First-principles data

rhombohedral scandium monoxide (space group R-3m), (11-20) face, film thickness 9.8 Å / GGA-PBEsol / surface energy σ 1.2 J/m2
tetragonal CGa2V6 (space group I4/mmm), (101) face, film thickness 13.2 Å / r2SCAN meta-GGA / surface energy σ 2.4 J/m2
orthorhombic FeGa3Mg2 (space group Cmcm), (110) face, film thickness 9.0 Å / r2SCAN meta-GGA / surface energy σ 0.8 J/m2
orthorhombic PPdTi (space group Pnma), (001) face, film thickness 14.6 Å / HSE06 hybrid DFT (remark: doubtful: it includes the strain energy of another functional's geometry) / surface energy σ 1.8 J/m2
trigonal Bi2O6U (space group P-3m1), (11-20) face, film thickness 3.9 Å / HSE06 hybrid DFT / surface energy σ 0.1 J/m2
orthorhombic As2BGa2Sb (space group Imm2), (100) face, film thickness 9.7 Å / PET-MAD-S 1.6 (machine-learned potential) / surface energy σ 0.7 J/m2
tetragonal PdTl2 (space group I4/mcm), (101) face, film thickness 8.7 Å / SG4 (remark: doubtful: it includes the strain energy of another functional's geometry) / surface energy σ 0.7 J/m2
rhombohedral P2YZr (space group R-3m), (10-10) face, film thickness 11.0 Å / HSE06 hybrid DFT (remark: doubtful: it includes the strain energy of another functional's geometry) / surface energy σ 2.0 J/m2
tetragonal WZn3Zr4 (space group P4/mmm), (110) face, film thickness 7.1 Å / HSEsol (remark: doubtful: it includes the strain energy of another functional's geometry) / surface energy σ 2.1 J/m2
orthorhombic AlAs2Ga2P (space group Imm2), (010) face, film thickness 7.9 Å / GGA-PBEsol / surface energy σ 0.8 J/m2
orthorhombic CuOY3 (space group Cmcm), (100) face, film thickness 5.3 Å / HSE06 hybrid DFT (remark: doubtful: it includes the strain energy of another functional's geometry) / surface energy σ 1.2 J/m2
tetragonal iron digermanide (space group I4/mcm), (100) face, film thickness 11.6 Å / r2SCAN meta-GGA / surface energy σ 1.3 J/m2